- AlSn2Ni2 (P-3m1): PET-OMat-S (machine-learned potential) V/N 17.2 Å³/atom
- Ir4NiCoSi4 (P-3m1), 1:1 superlattice: AM05 V/N 13.1 Å³/atom
- ZrCa2SiO6 (P4/mmm), 1:1 superlattice: DFT-r2SCAN V/N 11.7 Å³/atom
- Y5B (R-3m): MACE-MPA-0 (machine-learned potential) V/N 28.7 Å³/atom